missing O atom near the interface of amorphous Al2O3 with amorphous SiO2, 1.2 Å into the a-Al2O3 from interface 1 / r²SCAN (remark: one site in one model; a metastable level in HSE06; a nearby site is lower; a lower state of another sort isn't counted; includes a wider rearrangement of the stack; a lower structure may be missing; the same calculation in HSE06 missed its lab check) / +2/+1 CTL referenced to the VBM of amorphous Al2O3 3.00 eV